| compound | case | theory | E_vac − E_CBM [eV] |
|---|---|---|---|
| Bi2 Sb2 Se3 Te3 | two-dimensional (2D) nanosheet | RPBE+D3 | 4.51 |